Calculated properties

According to rigid-ion Morse (force field), CrFeO$_{3}$ (space group R32) ((11$\bar{2}$0) biaxial strain, ε = +1.5%) has a total energy per atom referenced to zero strain of 5.134 meV per atom and a mean in-plane stress (negative in compression) of 5.573 GPa.
At the DFT-PBE level, ilmenite-type manganese metagermanate (space group R$\bar{3}$) shows a total magnetic moment per atom of 0.00 μB per atom.
According to DFT-PBE, Sr$_{2}$SnTiO$_{6}$ (space group I4/m) has an enthalpy of formation of -2.66 eV per atom.
According to DFT-PBEsol, Ni$_{2}$Cu$_{3}$ (space group C2/m) ((100) biaxial strain, ε = +0.75%) (remark: doubtful) has a density of states within about 0.2 eV of the Fermi energy of 0.726 states/eV per atom.